First-principles data

According to r²SCAN+rVV10 shifted to the HSE06 gap, CaGa2Te4 in I422 has a calculated absorption edge offset above E_g of 1.32 eV, an absorption threshold for vertical transitions at α = 10 μm⁻¹ of 2.40 eV, a 589 nm absorption coefficient due to k-conserving transitions of 1.3 per μm and an ideal solar cell efficiency for a 0.5 μm thick absorber with direct absorption only of 6.4 %.